First-principles data

r²SCAN+D4 gives Hg2AsCl in P2/m, no. 10 a mass density of 7.58 g/cm³ and an energy above the lowest-energy combination of other phases of 13 meV atom⁻¹.
DFT-r2SCAN predicts that NaLa3Zn4I2 in R-3m, no. 166 has a mass density of 5.59 g/cm³, an energy above the lowest-energy combination of other phases of 23 meV atom⁻¹, an E_coh per atom of 2.92 eV/atom and a DOS(EF) of 0.24 per eV per atom.
vdW-DF-cx gives LiBe2H3I2 in P321 a mass density of 3.38 g/cm³ and an energy above the lowest-energy combination of other phases of 13 meV atom⁻¹.
r²SCAN+rVV10 predicts that BaYAgTe3 in Cmcm, no. 63 has a mass density of 6.19 g/cm³, an energy above the lowest-energy combination of other phases of -32 meV atom⁻¹ and an E_coh per atom of 4.37 eV/atom.
DFT-r2SCAN predicts that SrNb2O6 in P21 has a mass density of 4.93 g/cm³ and an E_coh per atom of 6.61 eV/atom. Experiment gives SrNb2O6 (P21/c) a density of 5.174 g/cm³ (from XRD lattice parameters).
DFT-r2SCAN predicts that Tl6UO12 in R-3 has a mass density of 10.18 g/cm³, an energy above the lowest-energy combination of other phases of 4 meV atom⁻¹ and an E_coh per atom of 4.03 eV/atom.
DFT-r2SCAN gives TiCo2Ni in P4/mmm, no. 123 a mass density of 8.06 g/cm³, an energy above the lowest-energy combination of other phases of 20 meV atom⁻¹, an E_coh per atom of 4.97 eV/atom and a DOS(EF) of 0.53 per eV per atom.
r²SCAN+rVV10 predicts that Cs2Ti3O7 in P-42_1m, no. 113 has a mass density of 3.73 g/cm³, an energy above the lowest-energy combination of other phases of 72 meV atom⁻¹ and an E_coh per atom of 6.03 eV/atom.
r²SCAN+rVV10 gives WSeBr4 in P-1, no. 2 a mass density of 5.47 g/cm³, an energy above the lowest-energy combination of other phases of 6 meV atom⁻¹ and an E_coh per atom of 3.36 eV/atom.
DFT-r2SCAN predicts that SrHCl in P4/nmm, no. 129 has a mass density of 3.51 g/cm³, an energy above the lowest-energy combination of other phases of -49 meV atom⁻¹ and an E_coh per atom of 3.63 eV/atom. In experiments on it, the density is 3.52 g/cm³ (PbFCl type).
DFT-r2SCAN gives Ba4Pd3Si5 in R3, no. 146 a mass density of 5.55 g/cm³, an energy above the lowest-energy combination of other phases of 26 meV atom⁻¹, an E_coh per atom of 4.35 eV/atom and a DOS(EF) of 0.40 per eV per atom.
DFT-r2SCAN predicts that HgZn(SeCN)4 in I-4 has a mass density of 3.66 g/cm³, an energy above the lowest-energy combination of other phases of 345 meV atom⁻¹ and an E_coh per atom of 4.22 eV/atom.
DFT-r2SCAN gives LaAlSi in P6_3/mmc, no. 194 a mass density of 4.65 g/cm³, an energy above the lowest-energy combination of other phases of 21 meV atom⁻¹, an E_coh per atom of 4.79 eV/atom and a DOS(EF) of 0.29 per eV per atom.
DFT-r2SCAN gives CaCu4Ga in P-6m2 a mass density of 6.58 g/cm³, an energy above the lowest-energy combination of other phases of -1 meV atom⁻¹, an E_coh per atom of 3.63 eV/atom and a DOS(EF) of 0.34 per eV per atom.
r²SCAN+rVV10 gives TlBiS2 in P6_3/mmc, no. 194 a mass density of 7.43 g/cm³, an energy above the lowest-energy combination of other phases of -22 meV atom⁻¹ and an E_coh per atom of 3.26 eV/atom.
r²SCAN+rVV10 predicts that BaAl2Te4 in P4/nbm has a mass density of 4.75 g/cm³, an energy above the lowest-energy combination of other phases of -69 meV atom⁻¹ and an E_coh per atom of 3.88 eV/atom.